Computed values

compound	system	method	remark	nuclear quadrupole coupling constant C_Q of ¹⁷O [MHz]
amorphous InGaZnO4	O atom (bonded to 3 In; to 3 In and 1 Ga without the defect; 2.53 Å from the defect) at an O vacancy (charge +2; the missing O was bonded to 2 In and 2 Zn; nearest metals Zn at 2.1 Å, In at 2.3 Å, In at 2.4 Å, Zn at 2.6 Å and Ga at 3.2 Å)	LAK on r²SCAN geometries	such values missed their lab check; a learned potential made the glass	3.93